Calculated properties

1. YCu3P2 (space group No. 164), (11-20) surface plane, film 3.9 angstroms in thickness: GGA-PBEsol calculated band gap 0.18 eV